Computed values

amorphous indium gallium oxide with an atomic In:Ga ratio of 3:1, O atom (bonded to 4 In; 2.96 Å from the defect) at interstitial H (charge +1; as a hydroxyl; nearest metals In at 2.4 Å, Ga at 2.7 Å, In at 2.7 Å, In at 2.8 Å and In at 2.9 Å)
functional: r2SCAN
remark: such values missed their lab check; a learned potential made the glass
quadrupole coupling C_Q of ¹⁷O: -1.87 MHz
field-gradient asymmetry η: 0.54

a-InGaZnO4 model prepared by cooling at 3 K/ps, O atom (bonded to 2 Ga and 1 Zn; 3.73 Å from the defect) at interstitial H (charge -1; as H on metal; nearest metals In at 1.8 Å, Ga at 1.9 Å, Ga at 2.5 Å, Ga at 2.8 Å and In at 3.8 Å)
functional: r2SCAN
remark: such values missed their lab check; a learned potential made the glass; usually not the lowest form at this charge; includes a lasting rearrangement of the glass
quadrupole coupling C_Q of ¹⁷O: 3.14 MHz
field-gradient asymmetry η: 0.77